Simulation summary

## CdZnO$_2$ in P3m1
GGA-PBE results
average volume per atom: 14.6 Å3/atom